{"compound": "hexagonal Co3Rh4Pt", "space_group": "P63/mmc, no. 194", "method": "r²SCAN", "maximum magnetic moment on an individual atom [μB]": 2.23, "magnetisation μ0M [T]": 1.03, "abs(P(EF)) [%]": 29, "energy of the lowest non-ferromagnetic order relative to the ferromagnetic state [meV per magnetic atom]": 45.9}